aqueous [Ru(C6H4O2)2(OH)(H2O)]²⁻, octahedral, doublet, ligand bound by 4 phenolic O; ligand, in any protonation state: catecholate by ωB97M-V/SMD//B3LYP-D4 with no outer waters → q_IAO(Ru) 1.25 e, mean intrinsic atomic orbital charge per catecholate ligand -1.40 e, q_IAO(H2O ligand) 0.14 e, IAO charge on the hydroxide ligand -0.59 e, IAO partial charge of the most positively charged hydrogen atom 0.431 e, spin population on Ru 0.83